Simulation summary

optB88-vdW gives CaO₃ [Aea2] a m_e* of 1.65 m0.

PBEsol predicts that AlAsS₃Se [P1] has a m_e* of 0.58 m0.

LDA gives Bi₂CsF₈Rb [C2] (remark: doubtful) a m_e* of 1.30 m0.

WC predicts that GePt₃Si₂Zr₃ [Imm2] (remark: doubtful) has a m_e* of 1.10 m0.

PBEsol gives Li₂S₄SiSr [I4̄2m] a m_e* of 0.44 m0.

HLE17 gives At₂Zn [P4₂/nmc] a m_e* of 0.24 m0.

optB88-vdW gives Cs₂S₄SrZn₂ [C2/m] a m_e* of 0.28 m0.

r²SCAN gives Cd₄Se₅TeZn₂ [Cm] a m_e* of 0.11 m0.

PBEsol gives MgCdSn2P2As2 [P1] a m_e* of 0.05 m0.

GAM gives AsLa₂O₂SbZn₂ [P4mm] a m_e* of 0.31 m0.

LDA gives TaTe2H [R3m] a m_e* of 0.38 m0.

rVV10 predicts that Br₆VZr [P3̄1m] has a m_e* of 0.75 m0.

r²SCAN gives KGaSn [P63/mmc] (remark: doubtful: the gap is so narrow that the bands may be inverted) a m_e* of 0.02 m0.

LDA gives Cu₂PS₈Sb [C2] (remark: doubtful) a m_e* of 0.86 m0.

r2SCAN+D3(BJ)-ATM predicts that CuFr₅O₂Se [P4/mmm] has a m_e* of 0.42 m0.

r²SCAN gives Ba₂MgO₆Se [Fm3̄m] a m_e* of 0.33 m0.